| compound | space group | theory | result |
|---|---|---|---|
| 4H-SiC, doped with 10^19.7 cm⁻³ Al, grown at 1800 °C with anion share 0.8 | - | VASP (PBEsol) | log10 of the hole concentration in cm⁻³ 18.98; acceptor binding energy 0.160 eV; chemical-potential supersaturation -0.518 eV |
| K2Ag2Ca3Br10 | No. 12 | r2SCAN+rVV10 | computed direct band gap 3.35 eV |
| Ti5Nb5Ge6 | No. 174 | DFT-PBEsol | mass density 7.34 g cm⁻³; electronic density of states at the Fermi level N(EF) 0.81 per eV per atom |
| Ba3SrO4 | No. 221 | DFT (r2SCAN) | cell volume per atom 20.4 Å3/atom |